inverse Heusler Fe2CoSi [F-43m], +0.75% (001) biaxial strain | DFT-r2SCAN | density: 7.604 g/cm³ | mean distance to the nearest neighbour: 2.416 Å | shortest distance from Fe to its first shell of neighbours: 2.416 Å | longest distance from Fe to its first shell of neighbours: 2.416 Å | strain normal to the (001) plane: -0.818 %
Ti2WCu [P4/mmm] | DFT (LDA) | volume: 14.4 Å³ per atom
Ra2AsI [R-3m], -3% [11-20] uniaxial strain | DFT-PBEsol (remark: doubtful) | mean electronic relative permittivity: 6.395 | long-wavelength refractive index (mean over directions): 2.529
MnIrRhSn [Pmmm], in the unit cell of MnCoIrSn | DFT-PBEsol | lowest optical phonon at the zone centre (negative if imaginary): 128.0 cm⁻¹